Computed values

GGA-PBEsol gives 4H-Ag a phonon-limited in-plane resistivity ρab at 300 K of 1.828 micro-ohm cm, a phonon-induced electrical resistivity in the c direction at 300 K of 1.790 micro-ohm cm, an EPC constant λ of 0.130 and an electronic mean free path at T = 300 K of 48.30 nm. As measured, Ag (Fm-3m) has a resistivity of 1.63 μΩ cm (293 K), a resistivity of 1.6 μΩ cm (bulk) and an electron–phonon coupling constant of 0.1 (point-contact (transport-like) lambda, free-electron model, point-contact spectroscopy).